| Crystal | Case | Theory | Remark | Bulk-referenced out-of-plane strain between cation planes 1 and 2 (labeled from the surface, two-face average) [%] | Bulk-referenced out-of-plane strain between cation planes 2 and 3 (labeled from the surface, two-face average) [%] | Bulk-referenced out-of-plane strain between cation planes 3 and 4 (labeled from the surface, two-face average) [%] |
|---|---|---|---|---|---|---|
| a free-standing (001) film of 6 cation layers cut from antipolar orthorhombic (Pbca) Hf0.5Zr0.5O2 | indexed on a 10.0 × 5.2 × 5.1 Å cell, Hf and Zr in alternate planes, at +1.5% biaxial strain, bare | r2SCAN+rVV10 | this method missed its lab check; it may have no barrier to the lower form; only metastable | 0.5 | 1.1 | 0.8 |